Task: estimate the PET-OMAD-S (machine-learned potential) result for a neutral vacant Ti site (Vac_Ti) (site 2 of 2) in orthorhombic titanium niobium germanide (Ti3NbGe8) [No. 21] (24-atom cell, μi = μi(pure element)).
Answer: energy of formation 3.2 eV

Q: What does DFT (PBEsol) give for a neutral vacant vanadium site (Va_V) in hexagonal zirconium vanadium germanide (Zr3V2Ge3) [No. 193] (32-atom cell, μi = μi(pure element))?
A: The energy of formation is 2.2 eV.

Task: estimate the MS0 result for a neutral vacant S site (Vac_S) (site 4 of 6) in monoclinic NbW3S6Te2 [No. 8] (24-atom cell, μi = μi(pure element)) (remark: doubtful: it includes the strain energy of another functional's geometry).
Answer: energy of formation 3.5 eV

Task: estimate the DFT (PBEsol) result for the neutral O self-interstitial (O_i) in hexagonal cesium auride oxide (Cs3AuO) [No. 194] (30-atom cell, μi = μi(pure element)).
Answer: energy of formation -0.8 eV

Task: estimate the SevenNet-l3i5 (machine-learned potential) result for a neutral vacant Ta site (Vac_Ta) (site 2 of 2) in trigonal tantalum tungsten molybdenum nitride (Ta2WMoN4) [No. 156] (32-atom cell, μi = μi(pure element)).
Answer: energy of formation 1.3 eV

Task: estimate the mBEEF result for a neutral vacant S site (Vac_S) (site 6 of 7) in monoclinic magnesium cadmium zinc sulfide (MgCd2Zn4S7) [No. 8] (28-atom cell, μi = μi(pure element)) (remark: doubtful: it includes the strain energy of another functional's geometry).
Answer: energy of formation 3.1 eV

Task: estimate the DFT (PBEsol) result for neutral antisite In on the Al sublattice (In_Al) in orthorhombic In2Al2NP3 [No. 25] (32-atom cell, μi = μi(pure element)).
Answer: energy of formation 1.2 eV

Q: What does PET-OMAD-S+D3(BJ) (machine-learned potential) give for neutral antisite Ge on the Pt sublattice (Ge_Pt) in orthorhombic hafnium platinum germanide (HfPtGe) [No. 62] (24-atom cell, μi = μi(pure element))?
A: The energy of formation is 2.5 eV.

Q: What does r2SCAN meta-GGA give for a neutral vacant Si site (Vac_Si) (8-fold site) in tetragonal strontium rhodium silicide (SrRh4Si3) [No. 123] (32-atom cell, μi = μi(pure element))?
A: The energy of formation is 5.0 eV.

Q: What does PET-OMAD-S (machine-learned potential) give for a neutral Zr-on-Hf antisite (next to 3 N and 3 O) in HfZr2N2O3 [Cm] (32-atom cell, from the pure elements)?
A: The energy of formation is 0.2 eV.

Task: estimate the DFT (PBEsol) result for a neutral vacant Sn site (Vac_Sn) in tetragonal SnGeSi4N8 [No. 82] (56-atom cell, μi = μi(pure element)).
Answer: energy of formation 7.8 eV

Q: What does r2SCAN+rVV10 give for a neutral Ta vacancy in TaPtS2Se2 [P3m1] (24-atom cell, from the pure elements)?
A: The energy of formation is 3.5 eV.

Task: estimate the mBEEF result for a neutral As vacancy (next to 2 Ga and 2 In) in In2Ga3AlAs6 [P2] (24-atom cell, from the pure elements) (remark: doubtful: it includes the strain energy of another functional's geometry).
Answer: energy of formation 2.9 eV

Task: estimate the MACE-MPA-0 (machine-learned potential) result for a neutral vacant O site (Vac_O) in tetragonal lutetium copper oxide (LuCu2O4) [No. 88] (28-atom cell, μi = μi(pure element)).
Answer: energy of formation 2.2 eV

Task: estimate the r2SCAN+rVV10 result for neutral antisite Ni on the Cu sublattice (Ni_Cu) (site 2 of 3) in orthorhombic Ni-Cu-Al compound Ni4Cu3Al [No. 25] (32-atom cell, μi = μi(pure element)).
Answer: energy of formation -0.2 eV

Q: What does BEEF-vdW give for a neutral vacant Pb site (Vac_Pb) (4-fold site) in trigonal lead zinc sulfide (PbZnS2) [No. 156] (32-atom cell, μi = μi(pure element)) (remark: doubtful: it includes the strain energy of another functional's geometry)?
A: The energy of formation is 1.8 eV.

Q: What does optB88-vdW give for neutral antisite Sn on the Sb sublattice (Sn_Sb) in tetragonal lanthanum tin antimonide (La4SnSb2) [No. 122] (28-atom cell, μi = μi(pure element)) (remark: doubtful: it includes the strain energy of another functional's geometry)?
A: The energy of formation is 0.9 eV.

Task: estimate the HSE06 hybrid DFT result for a neutral vacant Pd site (Vac_Pd) in cubic Bi-Pd compound Bi2Pd [No. 225] (supercell of 24 atoms, under palladium-rich conditions) (remark: doubtful: it includes the strain energy of another functional's geometry).
Answer: energy of formation 1.6 eV

Task: estimate the r2SCAN meta-GGA result for a neutral vacant S site (Vac_S) in tetragonal hafnium gallium sulfide (HfGaS) [No. 129] (48-atom cell, μi = μi(pure element)).
Answer: energy of formation 4.1 eV

Task: estimate the AM05 result for a neutral Cu interstitial (Cu_i) in cubic potassium bismuthide (supercell of 32 atoms, under potassium-rich conditions) (remark: doubtful: it includes the strain energy of another functional's geometry).
Answer: energy of formation 2.0 eV

Task: estimate the WC result for a neutral vacant Cl site (Va_Cl) in trigonal cesium indium vanadium chloride (CsInVCl6) [No. 149] (27-atom cell, μi = μi(pure element)) (remark: not the ground state).
Answer: energy of formation 2.7 eV

Q: What does r2SCAN meta-GGA give for a neutral vacant Al site (Vac_Al) in monoclinic francium aluminum antimonide (Fr2AlSb2) [No. 15] (30-atom cell, μi = μi(pure element)) (remark: doubtful: a reported test of magnetic order or of stability may not show what is said of it)?
A: The energy of formation is 0.7 eV.

Q: What does r2SCAN meta-GGA give for neutral antisite Ni on the Si sublattice (Ni_Si) in orthorhombic dinickel silicide (Ni2Si) [No. 59] (supercell of 36 atoms, under silicon-rich conditions)?
A: The energy of formation is 2.9 eV.

Task: estimate the HSE06 hybrid DFT result for the neutral Si self-interstitial (Si_i) in orthorhombic Si11C [No. 25] (supercell of 48 atoms, under silicon-rich conditions) (remark: doubtful: it includes the strain energy of another functional's geometry).
Answer: energy of formation 1.3 eV

Q: What does r2SCAN+rVV10 give for a neutral vacant Cl site (Vac_Cl) in monoclinic Ba4As2ClI [No. 10] (32-atom cell, μi = μi(pure element))?
A: The energy of formation is 4.8 eV.

Task: estimate the r2SCAN+SOC result for neutral antisite Y on the Ga sublattice (Y_Ga) in rhombohedral Y-Ga-Al compound Y2Ga3Al3 [No. 166] (32-atom cell, μi = μi(pure element)) (remark: doubtful: it includes the strain energy of another functional's geometry).
Answer: energy of formation 0.0 eV

Q: What does DFT (PBEsol) give for neutral antisite Ga on the In sublattice (Ga_In) in trigonal indium gallium fluoride (InGaF6) [No. 163] (48-atom cell, μi = μi(pure element))?
A: The energy of formation is -0.3 eV.

Task: estimate the HSE06 hybrid DFT result for neutral antisite Cu on the Tl sublattice (Cu_Tl) in orthorhombic CuTl2PbN6O12 [No. 69] (44-atom cell, μi = μi(pure element)) (remark: doubtful: it includes the strain energy of another functional's geometry).
Answer: energy of formation 2.1 eV

Q: What does r2SCAN meta-GGA give for neutral antisite Si on the Ag sublattice (Si_Ag) in tetragonal barium magnesium silver silicide (BaMg2AgSi) [No. 107] (25-atom cell, μi = μi(pure element))?
A: The energy of formation is -0.4 eV.

Q: What does DFT (PBEsol) give for a neutral vacant Si site (Vac_Si) in hexagonal calcium zinc silicide (CaZnSi) [No. 194] (24-atom cell, μi = μi(pure element))?
A: The energy of formation is 2.0 eV.

Task: estimate the DFT (PBEsol) result for a neutral vacant Ga site (Vac_Ga) in tetragonal In2GaTe2Se [No. 107] (30-atom cell, μi = μi(pure element)).
Answer: energy of formation 0.2 eV

Task: estimate the HSE06 hybrid DFT result for neutral antisite Ir on the vanadium sublattice (Ir_V) (site 1 of 3) in tetragonal V-Ir compound V7Ir [No. 139] (supercell of 32 atoms, under vanadium-rich conditions) (remark: doubtful: it includes the strain energy of another functional's geometry).
Answer: energy of formation 1.2 eV